Simulation summary

Y$_5$Ni$_2$Te (yttrium nickel telluride) [Fmmm], Se$_{Te}$ center, 1 in 4; r²SCAN; DOS within ~0.4 eV of E$_F$ 0.865 states/eV per atom
MgSnIn$_4$S$_8$ (magnesium tin indium sulfide) [R3m]; OFR2; DOS within ~0.4 eV of E$_F$ 0.173 states/eV per atom
Ti-Pd compound TiPd$_3$ [I4/mmm]; rev-vdW-DF2; DOS within ~0.4 eV of E$_F$ 0.647 states/eV per atom
L12 Pt$_3$In; GGA-PBEsol; DOS within ~0.4 eV of E$_F$ 0.693 states/eV per atom
HfTaNbC3 [P4mm]; r²SCAN; DOS within ~0.4 eV of E$_F$ 0.287 states/eV per atom
Zr-Ni-Au-Al compound ZrNiAuAl [P-6m2], Li$_{Ni}$ center, 1 in 8; HSE; DOS within ~0.4 eV of E$_F$ 0.334 states/eV per atom
Y2Co2In [P4/mbm]; HISS (remark: doubtful: it relaxed to a cell whose proportions differ from the given one's by over 8%); DOS within ~0.4 eV of E$_F$ 0.405 states/eV per atom; DOS spin polarization near E$_F$ -11.44 %; highest spin moment of any atom 1.831 μ_B
ordered Hf$_{0.5}$Ti$_{0.5}$IrCoZn [P-4m2], Zn$_{Hf}$[0] center, 32-atom cell; optB88-vdW (remark: doubtful: the average over energy may be far from the value at the Fermi level itself, and can even change the other way); DOS within ~0.4 eV of E$_F$ 0.409 states/eV per atom
Co$_3$Ga$_2$Ge$_2$ (cobalt gallium germanide) [Immm], Rh$_{Co}$ center (8-fold site), 16.7% Rh; GGA-PBEsol; DOS within ~0.4 eV of E$_F$ 0.541 states/eV per atom; DOS spin polarization near E$_F$ 0.26 %; net spin magnetization integrated over the cell 1.34 μ_B; highest spin moment of any atom 0.378 μ_B
ordered MnSi$_{1.5}$Ge$_{0.5}$ [Amm2]; HSE12s; DOS within ~0.4 eV of E$_F$ 0.340 states/eV per atom; DOS spin polarization near E$_F$ 6.95 %; highest spin moment of any atom 3.089 μ_B
Sr-In-Ga compound Sr$_5$InGa$_5$ [P-6m2], Sr$_{i}$[0] center, 33-atom cell; GGA-PBEsol; DOS within ~0.4 eV of E$_F$ 0.503 states/eV per atom
Mo2C [P-31m], Au substituting for Mo, 5.56% Au; HSE (remark: doubtful: the cell isn't fully relaxed); DOS within ~0.4 eV of E$_F$ 0.436 states/eV per atom
Mn$_8$Si (manganese silicide) [I4/mmm], V$_{Mn}$[0] center (next to 10 Mn and 2 Si), 27-atom cell; r²SCAN (remark: doubtful: the cells may be in different spin or electronic states, so their differences needn't come from the stated change); DOS within ~0.4 eV of E$_F$ 0.805 states/eV per atom; net spin magnetization integrated over the cell 16.49 μ_B; highest spin moment of any atom 2.849 μ_B
Pt-Au-In compound Pt$_6$AuIn [P4/mmm], Pt$_{Au}$[0] center, 32-atom cell; r²SCAN; DOS within ~0.4 eV of E$_F$ 0.864 states/eV per atom
ScSb (scandium antimonide) [P6$_3$/mmc]; r²SCAN (remark: doubtful); DOS within ~0.4 eV of E$_F$ 0.175 states/eV per atom
Ni-Au-In compound NiAu$_5$In$_4$ [P-1]; SOGGA; DOS within ~0.4 eV of E$_F$ 0.407 states/eV per atom
Zr$_6$NO [R-3]; HSEsol; DOS within ~0.4 eV of E$_F$ 0.460 states/eV per atom
Au4CuInSn6 [R3], neutral Au vacancy (site 4 of 4), 24-atom cell; HSE; DOS within ~0.4 eV of E$_F$ 0.354 states/eV per atom
CaMg6Cu6 [C2/m], neutral Cu vacancy (site 2 of 2), 26-atom cell; HSE; DOS within ~0.4 eV of E$_F$ 0.351 states/eV per atom
Mg-Ti-Zn compound MgTiZn$_2$ [P4/mmm], V$_{Mg}$[0] center, 32-atom cell; HSE; DOS within ~0.4 eV of E$_F$ 0.401 states/eV per atom
Pd-Au-Zn compound Pd$_2$Au$_5$Zn [Pbam]; WC; DOS within ~0.4 eV of E$_F$ 0.282 states/eV per atom
rock-salt HfC [Fm-3m], Ru substituting for Hf, 1 in 16; r²SCAN; DOS within ~0.4 eV of E$_F$ 0.279 states/eV per atom
ordered W$_{0.5}$Mo$_{0.5}$Ge$_2$ [Cmmm]; r²SCAN; DOS within ~0.4 eV of E$_F$ 0.207 states/eV per atom
Ta$_8$B$_{15}$P [P-6m2]; HSE; DOS within ~0.4 eV of E$_F$ 0.291 states/eV per atom
InSn3 [I4/mmm], Cd substituting for In, 1 in 9; HSE; DOS within ~0.4 eV of E$_F$ 0.470 states/eV per atom
Fe$_3$PtN (iron platinum nitride) [R-3m], P$_{N}$ center, 1 in 7; GGA-PBEsol; DOS within ~0.4 eV of E$_F$ 0.932 states/eV per atom; DOS spin polarization near E$_F$ -46.04 %; net spin magnetization integrated over the cell 54.08 μ_B; highest spin moment of any atom 2.398 μ_B
La$_4$Sc$_4$Ge$_4$CN [Cmmm]; GGA-PBEsol; DOS within ~0.4 eV of E$_F$ 0.497 states/eV per atom; mixing enthalpy with respect to I4/mmm La$_2$Sc$_2$Ge$_2$N and I4/mmm La$_2$Sc$_2$Ge$_2$C -3.516 meV/atom
Mo-Mn-Al compound MoMn$_2$Al [Fm-3m]; GGA-PBEsol; DOS within ~0.4 eV of E$_F$ 0.841 states/eV per atom; DOS spin polarization near E$_F$ -48.31 %; highest spin moment of any atom 0.641 μ_B
FeNiB (iron nickel boride) [Pmma]; HSE; DOS within ~0.4 eV of E$_F$ 0.306 states/eV per atom; DOS spin polarization near E$_F$ -47.67 %; highest spin moment of any atom 3.054 μ_B
ordered Sn$_{0.5}$Ge$_{0.25}$Si$_{0.25}$ [Cm], V$_{Ge}$[0] center (next to 4 Sn), 24-atom cell; HSE; DOS within ~0.4 eV of E$_F$ 0.156 states/eV per atom
ordered MoReS$_{2.5}$Te$_{1.5}$ [Pm], O$_{S}$ center (site 4 of 5), 1 in 10; r²SCAN+rVV10; DOS within ~0.4 eV of E$_F$ 0.418 states/eV per atom
Ca-Au-Zn compound Ca$_2$Au$_3$Zn$_6$ [P31m]; v2-sregTM; DOS within ~0.4 eV of E$_F$ 0.408 states/eV per atom